DFT results

Task: estimate the ωB97M-V//ωB97X-D3(BJ) result for the gas-phase dissociation Cu(OH)(Me-amd)⁺ → Cu(Me-amd) + OH⁺ (Me-amd: N,N'-dimethylacetamidinato) (remark: not checked against measurements; the double hybrid and the other functionals disagree; a ground state's spin is unsure).
Answer: energy of dissociation at 0 K 8.64 eV

Task: estimate the ωB97M-V//ωB97X-D3(BJ) result for the gas-phase dissociation SnCl3(NSi2H6)⁻ → SnCl2(NSi2H6)⁻ + Cl (remark: not checked against measurements).
Answer: energy of dissociation at 0 K 2.00 eV

Task: estimate the ωB97M-V//ωB97X-D3(BJ) result for the gas-phase dissociation PEt3⁺ → PEt2⁺ + C2H5 (remark: not checked against measurements).
Answer: energy of dissociation at 0 K 2.78 eV

Task: estimate the ωB97M-V//ωB97X-D3(BJ) result for the gas-phase dissociation HfCl(OMe)2⁻ → Hf(OMe)2 + Cl⁻ (remark: not checked against measurements).
Answer: energy of dissociation at 0 K 2.04 eV

Q: What does ωB97M-V//ωB97X-D3(BJ) give for the gas-phase dissociation ReOCl3⁻ → ReCl3 + O⁻ (remark: not checked against measurements)?
A: The energy of dissociation at 0 K is 7.47 eV.

Task: estimate the ωB97M-V//ωB97X-D3(BJ) result for the gas-phase dissociation (SiMe2OMe)2O⁺ (rearranged) → CH3Si(O)(CH3)OCH3⁺ (rearranged) + SiMe2(OMe) (parent molecule: 1,3-dimethoxytetramethyldisiloxane) (remark: not checked against measurements).
Answer: energy of dissociation at 0 K 3.55 eV

Q: What does ωB97M-V//ωB97X-D3(BJ) give for the gas-phase dissociation n-C6H14⁺ → CH3CH2CHCH2CH2CH3⁺ + H (parent molecule: hexane) (remark: not checked against measurements)?
A: The energy of dissociation at 0 K is 1.16 eV.

Q: What does ωB97M-V//ωB97X-D3(BJ) give for the gas-phase dissociation SnH2(iPr)⁺ → SnH2 + iPr⁺ (remark: not checked against measurements)?
A: The energy of dissociation at 0 K is 1.73 eV.

Task: estimate the ωB97M-V//ωB97X-D3(BJ) result for the unimolecular dissociation pathway P(SiH3)2⁻ → SiH3⁻ + P(SiH3) in vacuum (remark: not checked against measurements).
Answer: energy of dissociation at 0 K 3.85 eV

Task: estimate the ωB97M-V//ωB97X-D3(BJ) result for removal of one neutral CO fragment from the free RuBr2(CO)⁻ ion to leave RuBr2⁻ (remark: not checked against measurements).
Answer: energy of dissociation at 0 K 1.54 eV

Q: What does ωB97M-V//ωB97X-D3(BJ) give for loss of neutral NH2 from gas-phase As(NH2)⁺ to give As⁺ (remark: not checked against measurements; an atom's spin-orbit lowering may be too small)?
A: The energy of dissociation at 0 K is 4.82 eV.

Q: What does ωB97M-V//ωB97X-D3(BJ) give for the gas-phase dissociation InMe(NMe2)2⁺ → InMe(NMe2)⁺ + NMe2 (remark: not checked against measurements)?
A: The energy of dissociation at 0 K is 1.64 eV.

Task: estimate the ωB97M-V//ωB97X-D3(BJ) result for the gas-phase dissociation Zn(O2CH)2⁺ (rearranged) → Zn(O2CH)⁺ + O2CH (remark: not checked against measurements).
Answer: energy of dissociation at 0 K 2.27 eV

Task: estimate the ωB97M-V//ωB97X-D3(BJ) result for the gas-phase dissociation SiMe(OSiH3)⁻ → Si(OSiH3)⁻ + CH3 (remark: not checked against measurements).
Answer: energy of dissociation at 0 K 2.83 eV

Task: estimate the ωB97M-V//ωB97X-D3(BJ) result for the gas-phase dissociation Ir(OMe)2⁻ → Ir(OMe)⁻ + OCH3 (remark: not checked against measurements; a ground state's spin is unsure).
Answer: energy of dissociation at 0 K 3.95 eV

Q: What does ωB97M-V//ωB97X-D3(BJ) give for the gas-phase dissociation SnF4(PH3)⁻ (in loosely held pieces) → SnF3(PH3) + F⁻ (remark: not checked against measurements)?
A: The energy of dissociation at 0 K is 3.45 eV.

Q: What does ωB97M-V//ωB97X-D3(BJ) give for removal of one neutral N2 fragment from the free Co(CO)(NO)(N2)⁻ ion to leave Co(CO)(NO)⁻ (remark: not checked against measurements; the double hybrid and the other functionals disagree; spin-contaminated)?
A: The energy of dissociation at 0 K is 0.20 eV.

Q: What does ωB97M-V//ωB97X-D3(BJ) give for the gas-phase dissociation Ge(OMe)2⁻ → Ge(OMe)⁻ + OCH3 (remark: not checked against measurements)?
A: The energy of dissociation at 0 K is 3.50 eV.

Task: estimate the ωB97M-V//ωB97X-D3(BJ) result for the unimolecular decomposition WSCl4⁻ → Cl + WSCl3⁻ in vacuum (remark: not checked against measurements).
Answer: energy of dissociation at 0 K 3.75 eV

Q: What does ωB97M-V//ωB97X-D3(BJ) give for the gas-phase dissociation Bi(OMe)3⁻ → Bi(OMe)2⁻ + OCH3 (remark: not checked against measurements)?
A: The energy of dissociation at 0 K is 1.91 eV.

Q: What does ωB97M-V//ωB97X-D3(BJ) give for the gas-phase dissociation CF3CHO⁻ → CF3 + HCO⁻ (parent molecule: trifluoroacetaldehyde) (remark: not checked against measurements)?
A: The energy of dissociation at 0 K is 3.69 eV.

Q: What does ωB97M-V//ωB97X-D3(BJ) give for the gas-phase dissociation GaH2(NEtMe)⁻ → GaH(NEtMe)⁻ + H (remark: not checked against measurements; the ion is at best metastable)?
A: The energy of dissociation at 0 K is 2.08 eV.

Q: What does ωB97M-V//ωB97X-D3(BJ) give for the gas-phase dissociation MoCp(allyl)⁻ → Mo(allyl)⁻ + Cp (remark: not checked against measurements; a ground state's spin is unsure)?
A: The energy of dissociation at 0 K is 4.47 eV.

Q: What does ωB97M-V//ωB97X-D3(BJ) give for the dissociation of rearranged MnO3Cl⁺ into MnO3 and Cl⁺ in the gas phase (remark: not checked against measurements; unsure, as CCSD(T) disagrees; the double hybrid and the other functionals disagree; spin-contaminated)?
A: The energy of dissociation at 0 K is 4.65 eV.

Q: What does ωB97M-V//ωB97X-D3(BJ) give for the gas-phase dissociation MoO2Cl2(NMe3)⁺ (in loosely held pieces) → MoO2Cl(NMe3)⁺ + Cl (remark: not checked against measurements)?
A: The energy of dissociation at 0 K is 2.08 eV.

Q: What does ωB97M-V//ωB97X-D3(BJ) give for the gas-phase dissociation nHexNH2⁺ → CH3CH2CH2CH2CH2CHNH2⁺ + H (parent molecule: hexylamine) (remark: not checked against measurements)?
A: The energy of dissociation at 0 K is 0.77 eV.

Q: What does ωB97M-V//ωB97X-D3(BJ) give for the gas-phase dissociation MoF5(NHMe)⁺ → MoF4(NHMe) + F⁺ (remark: not checked against measurements; the ion is at best metastable)?
A: The energy of dissociation at 0 K is 10.83 eV.

Task: estimate the ωB97M-V//ωB97X-D3(BJ) result for the gas-phase dissociation AlMe2(NH2)⁻ → AlMe(NH2)⁻ + CH3 (remark: not checked against measurements; more diffuse functions might bind the anion more; the ion is at best metastable).
Answer: energy of dissociation at 0 K 2.30 eV

Q: What does ωB97M-V//ωB97X-D3(BJ) give for the gas-phase dissociation MoO2Cl(OtBu)⁺ → MoO2Cl⁺ + OtBu (remark: not checked against measurements)?
A: The energy of dissociation at 0 K is 3.65 eV.

Task: estimate the ωB97M-V//ωB97X-D3(BJ) result for loss of I⁺ from gas-phase SnBr2I⁺ leaving neutral SnBr2 (remark: not checked against measurements).
Answer: energy of dissociation at 0 K 3.05 eV

Q: What does ωB97M-V//ωB97X-D3(BJ) give for the unimolecular decomposition H2NO⁻ → H + HNO⁻ in vacuum (remark: not checked against measurements)?
A: The energy of dissociation at 0 K is 2.47 eV.

Q: What does ωB97M-V//ωB97X-D3(BJ) give for the gas-phase dissociation GaBr3(PMe3)⁻ → GaBr3⁻ + PMe3 (remark: not checked against measurements)?
A: The energy of dissociation at 0 K is 0.39 eV.